Calculated properties

formula; symmetry; case; method; directionally averaged hole effective mass (harmonic mean) [m₀]
SSeZr; P3m1, #156; isolated sheet, number of layers: 2; r2SCAN+D3(BJ); 0.239